| Compound | Space group | Case | Method | Remark | Result |
|---|---|---|---|---|---|
| HfZrTi2Ni4Ge4 | Pm | +1.12% shear strain between [010] and [001] | HSE06 | without LO-TO splitting | highest phonon wavenumber at q = 0 (without LO–TO splitting) 298 cm-1 |
| orthorhombic La2MnCoSi6 | Amm2 | - | PBEsol | doubtful: it relaxed to a cell whose proportions differ from the given one's by over 8% | atomic volume 16.7 A^3/atom |